Computed values

1. ordered MoS₀.₅SeTe₀.₅ (P3m1, #156), -0.75% [0001] uniaxial strain: PBE+D3(BJ) mean ε_trans 0.050 %
2. SiSe2 (P63/mmc): PBEsol+D3 electronic density of states near the Fermi level (within about 0.2 eV) 0.388 states/eV per atom, energy per atom referenced to the Ibam structure 354.6 meV/atom
3. ZnSnO₃ (R32, #155), pressure: 10 GPa: PBE+D3(BJ) V/N 11.2 A^3/atom
4. KAlTe₂ (I4/mcm, #140), +1% (001) biaxial strain: PBEsol static dielectric constant κ 9.9
5. GeSi₂C₂ (R3m, #160), pressure: 4.5 GPa: rev-vdW-DF2 volume change -5.176 %
6. ordered Sn₀.₂₅Ge₀.₇₅O₂ (Cmmm, #65), -1.2% [010] uniaxial strain: PBE+D3 calculated electronic band gap 1.28 eV
7. zinc-blende ZnSe (F-43m, #216), +1% [111] uniaxial strain: GW (G₀W₀@PBE) calculated minimum direct band gap 2.309 eV [observed: unstrained ZnSe (cubic, F-43m): band gap 2.67 eV (300 K)]
8. LuNi₂B (P6₂22, #180): PBE ΔEf -0.56 eV per atom
9. Mg3ZnO4 (Pm-3m), -1% biaxial strain in the (001) plane: PET-OMat-S (machine-learned potential) (remark: without LO-TO splitting) highest Γ-point phonon frequency 524 1/cm
10. TiVSi2 (Cmmm), at 8 GPa: RPBE (remark: doubtful) average band velocity magnitude at EF 3.317 10⁵ m/s
11. ordered Mg₀.₅Zn₀.₅O (Cm, #8): HSE06@PBE calculated electronic band gap 3.65 eV [observed: Mg0.5Zn0.5O (alloy): band gap 4.5 eV (film, metastable solid solution)]
12. Sn3Pb5Si4 (P3m1): PBEsol calculated electronic band gap 0.00 eV
13. ZrCo₆Ge₃Si₃ (P-6m2, #187): r2SCAN V/N 12.3 A^3/atom
14. VTaNbC3 (P-3m1), P-3m1 order with 0% unlike pairs: WC electronic density of states near the Fermi level (within about 0.4 eV) 0.443 states/eV per atom
15. Ni5In4Sn (Cm): PBEsol electronic density of states near the Fermi level (within about 0.2 eV) 0.660 states/eV per atom
16. In2GaAlSe6 (P-6m2): SevenNet-l3i5 (machine-learned potential) V/N 25.6 A^3/atom